compound & system & functional & remark & quadrupole coupling C_Q of ¹⁷O [MHz] & field-gradient asymmetry η \\
\hline
amorphous InGaZnO4 (cooled at 270 K/ps) & O atom (bonded to 1 In, 1 Ga and 2 Zn; 3.71 Å from the defect) at interstitial H (charge -1; as a hydroxyl; nearest metals Zn at 2.6 Å, In at 2.6 Å, In at 2.7 Å, Ga at 3.0 Å and In at 3.4 Å) & DFT (r2SCAN) & such values missed their lab check; a learned potential made the glass; metals trap two of the electrons, and in HSE06 such forms are almost never as stable as charge +1; the sign means little, as η is near 1 & -3.52 & 0.98 \\